Computed values

formula, case, functional, remark, "segregation energy of the most favorable segregation site, with respect to an interstitial site in bulk TiSi2 (negative for binding) [eV]"
interstitial N at the (113) twin boundary in C54 TiSi2, "one solute atom per 0.72 nm², with a the shortest axis and c the longest", r²SCAN, not checked against measurements, -1.83